[PET-MAD-S 1.6 (machine-learned potential)] Al₂CaSe₄ in I422: polycrystalline shear modulus in the Voigt-Reuss-Hill approximation = 19.92 GPa, polycrystalline Young's modulus (Hill) = 51.30 GPa, stiffness matrix element C11 = 50.00 GPa, stiffness matrix element C12 = 36.78 GPa, stiffness matrix element C13 = 20.66 GPa, stiffness matrix element C33 = 117.0 GPa
[SevenNet-l3i5 (machine-learned potential)] VNbC in Pnma: polycrystalline shear modulus in the Voigt-Reuss-Hill approximation = 68.91 GPa, polycrystalline Young's modulus (Hill) = 184.7 GPa, Hill-averaged Poisson ratio = 0.340, isotropic aggregate V_P = 6.452 km s⁻¹, speed of sound (shear waves, polycrystal) = 3.178 km s⁻¹, θ_D from elastic constants = 456.0 K
[PET-OMat-S+D3(BJ) (machine-learned potential)] NiPtHf₂Si₂ in R3m: polycrystalline shear modulus in the Voigt-Reuss-Hill approximation = 85.08 GPa, polycrystalline Young's modulus (Hill) = 219.8 GPa, stiffness matrix element C11 = 287.1 GPa, stiffness matrix element C12 = 126.8 GPa, stiffness matrix element C13 = 113.5 GPa, stiffness matrix element C33 = 299.9 GPa
[MACE-MPA-0 (machine-learned potential)] Ca₂SrBaSb₂O in I4mm: polycrystalline shear modulus in the Voigt-Reuss-Hill approximation = 27.60 GPa, polycrystalline Young's modulus (Hill) = 68.17 GPa, stiffness matrix element C11 = 78.08 GPa, stiffness matrix element C12 = 31.43 GPa, stiffness matrix element C13 = 22.44 GPa, stiffness matrix element C33 = 77.82 GPa
[PET-MAD-S 1.6+D3(BJ) (machine-learned potential)] MgTa2S4 in Pnnm: polycrystalline shear modulus in the Voigt-Reuss-Hill approximation = 60.27 GPa, polycrystalline Young's modulus (Hill) = 148.4 GPa, Hill-averaged Poisson ratio = 0.231, isotropic aggregate V_P = 5.000 km s⁻¹, speed of sound (shear waves, polycrystal) = 2.957 km s⁻¹, θ_D from elastic constants = 374.2 K
[SevenNet-0 (machine-learned potential)] Zr₄AsS₅ in C2/m: polycrystalline shear modulus in the Voigt-Reuss-Hill approximation = 27.51 GPa, polycrystalline Young's modulus (Hill) = 70.41 GPa, frequency of the highest optical mode at Γ in the computed cell = 311.8 cm-1, Hill-averaged Poisson ratio = 0.280, isotropic aggregate V_P = 4.458 km s⁻¹, speed of sound (shear waves, polycrystal) = 2.466 km s⁻¹
[PET-MAD-S 1.6 (machine-learned potential)] MgZrRhIn in F-43m: polycrystalline shear modulus in the Voigt-Reuss-Hill approximation = 39.84 GPa, polycrystalline Young's modulus (Hill) = 107.3 GPa, stiffness matrix element C11 = 142.1 GPa, stiffness matrix element C12 = 103.1 GPa, stiffness matrix element C44 = 63.99 GPa, Hill-averaged Poisson ratio = 0.346
[PET-OMat-S (machine-learned potential)] AlCuNiZr in F4̄3m: polycrystalline shear modulus in the Voigt-Reuss-Hill approximation = 43.14 GPa, polycrystalline Young's modulus (Hill) = 117.2 GPa, stiffness matrix element C11 = 180.8 GPa, stiffness matrix element C12 = 117.0 GPa, stiffness matrix element C44 = 52.82 GPa, Hill-averaged Poisson ratio = 0.359